Calculated properties

At the r2SCAN+U level, manganochromite (manganese chromite) shows a theoretical density of 4.91 g/cm^3 and an E_compound − E_competing phases of -46 meV per atom. Measurements on MnCr2O4 (Fd-3m) find a density of 4.952 g/cm³ (spinel, X-ray).
At the r2SCAN meta-GGA level, KAgF2 (R-3m) shows a calculated E_g^dir of 2.32 eV.
At the r2SCAN meta-GGA level, Ho2Hf2O7 pyrochlore shows a self-trapping energy for holes of 0.60 eV and a position of the hole polaron level relative to the valence band edge of 1.86 eV.
At the r2SCAN+rVV10 level, Tl(IO3)(SeO4) (P2_1, No. 4) shows a formation energy per atom of -0.57 eV/atom.
At the r2SCAN, against HSE06's band edges level, interstitial K in ScAlO3 perovskite (Pnma) shows a donor depth below E_c of 2.66 eV and a deepest defect transition level, from the nearer of the VBM and CBM of 2.66 eV.
According to r2SCAN meta-GGA, Ni5Cu7 (Cmmm) has a volume per atom of 11.0 A^3/atom.
At the r2SCAN meta-GGA level, the copper tantalum fluoride CuTaF6 (R-3, No. 148) shows a theoretical density of 5.32 g/cm^3, an E_compound − E_competing phases of 54 meV per atom and an E_coh of 5.02 eV/atom.
At the r2SCAN meta-GGA level, the Ru-Os-Pd-Pt compound Ru5Os3PdPt (R3m, No. 160) shows a formation energy per atom of 0.00 eV/atom.
At the r2SCAN meta-GGA level, the zinc beryllium nitride ZnBe2N2 (R-3m, No. 166) shows a total magnetic moment per atom of 0.00 μB/atom.
At the r2SCAN meta-GGA level, PaIr3 (Pm-3m) shows a G of 138 GPa and an elastic modulus (E) of 356 GPa.
At the r2SCAN meta-GGA level, the Zn-Al compound ZnAl (R-3m, No. 166) shows a volume per atom of 15.2 A^3/atom.
According to r2SCAN meta-GGA, CoNi2Ga3Ge (R-3m) has a theoretical density of 8.23 g/cm^3, an E_coh of 4.03 eV/atom and a DOS at E_F of 0.296 per eV per atom.
According to r2SCAN meta-GGA, the rubidium silver telluride RbAg2Te2 (I4/mmm, No. 139) has a calculated bandgap of 0.00 eV.
At the r2SCAN meta-GGA level, the lead tin molybdenum oxide PbSn3Mo4O16 (Pm, No. 6) shows a compression modulus of 19 GPa.
According to r2SCAN+D4, the platinum telluride Pt5Te7 (P3m1, No. 156) has a volume per atom of 23.5 A^3/atom.
According to G₀W₀@r2SCAN, Li2(NH3)2Te (C2/m) has a calculated G0W0 band gap of 4.30 eV.